First-principles data

## rhombohedral Zr8C4N3O (R-3m), neutral V_N, supercell size: 32 atoms, reference: pure elements
DFT-PBEsol results
E_f: 3.3 eV

## orthorhombic W2VReS8 (Pmm2), neutral Va_W (site 2 of 2), supercell size: 24 atoms, reference: pure elements
r²SCAN+D3(BJ) results
E_f: 6.7 eV

## tetragonal ordered KLiS0.5Se0.5 (P4mm), neutral V_K (14-fold site), supercell size: 24 atoms, reference: pure elements
DFT-r2SCAN results
E_f: 3.0 eV

## TaNb2P3 (Cm), neutral P interstitial, 48-atom cell, from the pure elements
r²SCAN+SOC results
remark: doubtful: it includes the strain energy of another functional's geometry
E_f: 3.4 eV

## rhombohedral TlCrC2O6 (R-3), neutral V_C, supercell size: 30 atoms, reference: pure elements
DFT-PBEsol results
E_f: 3.6 eV

## Hf4AlC2Te (P-6m2), neutral Hf-on-Al antisite, 32-atom cell, from the pure elements
DFT-HSE06 results
remark: doubtful: it includes the strain energy of another functional's geometry
E_f: 2.0 eV

## trigonal LaYO3 (P3m1), neutral V_La, supercell size: 30 atoms, reference: pure elements
MACE-MPA-0+D3(BJ) (machine-learned potential) results
E_f: 12.0 eV

## Zr4GaSi (I422), neutral Zr vacancy, 24-atom cell, from the pure elements
r²SCAN+D3(BJ) results
E_f: 4.4 eV

## tetragonal Mg2TaPd9 (P4/mmm), neutral V_Pd (site 2 of 4), supercell size: 24 atoms, reference: pure elements
MS-PBEl results
remark: doubtful: it includes the strain energy of another functional's geometry
E_f: 1.4 eV

## tetragonal Ba8Sb5Te (I-4), neutral N_i, supercell size: 28 atoms, reference: pure elements
DFT-r2SCAN results
E_f: 1.3 eV

## orthorhombic Zr2MoSi6 (C222), neutral V_Si (next to 3 Mo, 5 Si and 2 Zr), supercell size: 36 atoms, reference: pure elements
r²SCAN+SOC results
remark: doubtful: it includes the strain energy of another functional's geometry
E_f: 2.2 eV

## triclinic ordered In0.5Al0.5P0.5As0.5 (P1), neutral V_P (next to 3 Al and 1 In), supercell size: 32 atoms, reference: pure elements
DFT-r2SCAN results
E_f: 4.1 eV